We ran r2SCAN meta-GGA on hexagonal SrMgPd (P6̄2m) and found that its Vzz at the Sr nucleus is -2.24 ×10²¹ V/m², its EFG asymmetry parameter η at the Sr site is 0.51, its magnitude of CQ(Sr) is 16.5 MHz, its maximum strontium nuclear quadrupole resonance (NQR) frequency is 2.69 MHz, its Vzz at the Mg nucleus is 0.66 ×10²¹ V/m² and its EFG asymmetry parameter η at the Mg site is 0.66.